We ran r2SCAN+U fit to orders on CrMoF6 (space group P21/c) and found that its magnon band width W_mag (fit to spin configurations) is 12 meV, its Curie–Weiss temperature Θ_CW from exchange parameters fitted to magnetic orderings is -35 K, its magnon speed from a fit to the energies of magnetic configurations is 1.5 km/s and its Néel temperature in the mean-field approximation from a fit to the energies of magnetic configurations is 56 K.
When Co1 F6 Fe1 (space group P2_1/c) is calculated with r2SCAN+U fit to orders, the magnon band width W_mag (fit to spin configurations) is 77 meV, the Curie–Weiss temperature Θ_CW from exchange parameters fitted to magnetic orderings is -568 K, the magnon speed from a fit to the energies of magnetic configurations is 21.5 km/s and the Néel temperature in the mean-field approximation from a fit to the energies of magnetic configurations is 551 K.